DFT results

baddeleyite-type HfO₂, Cu-Sn pair (Cuᵢ–Sn_Hf), charge +1, atom: Cu with 4 O at 1.92 to 2.41 Å, 1 Sn at 2.54 Å and 3 Hf at 2.68 to 2.82 Å, part of the defect by r2SCAN ΔSCF (remark: such values missed their lab check, which had only other elements) => core-level Cu 2p binding-energy shift (relative to Cu on Hf's site at charge -3) 3.04 eV, initial-state part of the Cu 2p shift (relative to Cu on Hf's site at charge -3) 3.29 eV, final-state (screening) part of the Cu 2p shift (relative to Cu on Hf's site at charge -3) -0.25 eV
α-quartz SiO₂ [P3₂21], Cu-Zr pair (Cuᵢ–Zr_Si), charge +1, atom: Cu with 4 O at 2.03 to 2.14 Å, part of the defect by r2SCAN ΔSCF (remark: such values missed their lab check, which had only other elements) => core-level Cu 2p binding-energy shift (relative to interstitial Cu at charge +1) -0.33 eV, initial-state part of the Cu 2p shift (relative to interstitial Cu at charge +1) -0.14 eV, final-state (screening) part of the Cu 2p shift (relative to interstitial Cu at charge +1) -0.19 eV